clean α-Al₂O₃(0001), F atom (in C5HF6O2; bonded to C; one of 6 alike) of reacted hexafluoroacetylacetone (enol) (split into C5HF6O2 (on Al) and H (on O)), at a coverage of 0.73/nm² by HSE06 ΔSCF on r²SCAN+rVV10 geometries (remark: its lab check passed, but had no case like this; other products may be lower) -> F 1s binding energy (referenced to the vacuum level of the adsorbate-free surface, calibrated to one measured line) 693.83 eV
bare NiAl(110), F atom (in CF; bonded to C) of reacted CF2 (split into CF (on Al and Ni) and F (on Al)), coverage 1.08 per nm² by PBEsol ΔSCF on r²SCAN+rVV10 geometries (remark: its lab check passed, but had no case like this; other products may be lower) -> fluorine 1s electron binding energy below the Fermi level after calibration against a single experimental peak 684.97 eV
bare C54-TiSi2(001), F atom (in F4Mo; bonded to Mo, and to Ti of the surface; one of 2 alike) of reacted MoF6 (split into F4Mo (on Si and Ti) and 2 × F (on Ti)), coverage 0.64 per nm² by RPBE ΔSCF on r²SCAN+rVV10 geometries (remark: its lab check passed, but had no case like this; the thin slab distorts; the surface is metastable, as it has a lower form; other products may be lower) -> fluorine 1s electron binding energy below the Fermi level after calibration against a single experimental peak 684.79 eV
amorphous InGaZnO4 with 6.9 OH per nm², F atom (bonded to Si, and to In of the surface) of intact adsorbed SiF4, coverage 0.86 per nm² by r²SCAN ΔSCF on r²SCAN+rVV10 geometries (remark: its lab check passed, but had no case like this; one small patch, and a learned potential made the glass; the surface is metastable, as it has a lower form; a bond of the surface opens) -> F 1s binding energy (referenced to the vacuum level of the adsorbate-free surface, calibrated to one measured line) 690.39 eV
β-Si₃N₄ (0001) facet functionalized with NH₂ at 6.0/nm² and NH at 6.0/nm², F atom (in C2F3O2, which has no bond to the surface; bonded to C; one of 3 alike) of reacted CF3COOH (split into C2F3O2 (with no bond to the surface) and H (on N)), at a coverage of 0.67/nm² by r²SCAN ΔSCF on r²SCAN+rVV10 geometries (remark: its lab check passed, but had no case like this; other products may be lower) -> F 1s binding energy (referenced to the vacuum level of the adsorbate-free surface, calibrated to one measured line) 692.05 eV
(2×2)-O_hcp/Ru(0001) at θ_O = 0.25, F atom (bonded to Ru of the surface; one of 3 alike) of reacted ClF3 (split into Cl (on Ru) and 3 × F (on Ru)), at a coverage of 0.99/nm² by PBEsol ΔSCF on r²SCAN+rVV10 geometries (remark: its lab check passed, but had no case like this; other products may be lower) -> fluorine 1s electron binding energy below the Fermi level after calibration against a single experimental peak 682.18 eV
clean RuAl(110), F atom (in C4F3; bonded to C; F-C 1.31 Å; one of 2 alike) of reacted hexafluorobutadiene (split into 3 × F (on Al and Ru) and C4F3 (on Al and Ru)), at a coverage of 1.00/nm² by RPBE ΔSCF on r²SCAN+rVV10 geometries (remark: its lab check passed, but had no case like this; other products may be lower) -> fluorine 1s electron binding energy below the Fermi level after calibration against a single experimental peak 687.45 eV
bare m-HfO₂(1̄11) surface, F atom (in C4F5; bonded to C, and to Hf of the surface) of reacted hexafluorobutadiene (split into C4F5 (on Hf and O) and F (on Hf)), at a coverage of 0.76/nm² by HSE06 ΔSCF on r²SCAN+rVV10 geometries (remark: its lab check passed, but had no case like this; other products may be lower) -> F 1s binding energy (referenced to the vacuum level of the adsorbate-free surface, calibrated to one measured line) 692.97 eV